DFT results

Q: What does SevenNet-l3i5 (machine-learned potential) give for UPtGa (space group P-62m, no. 189)?
A: The elastic constant C44 is 33.15 GPa, the Poisson's ratio (Hill average) is 0.383, the longitudinal speed of sound in a polycrystal is 3.411 km/s, the transverse speed of sound in a polycrystal is 1.483 km/s and the elastic Debye temperature is 184.8 K.

Q: What does HLE16 give for C2N2Te (space group Cmce, no. 64) (pressurized to 3 GPa)?
A: The mean electron effective mass is 1.15 electron masses.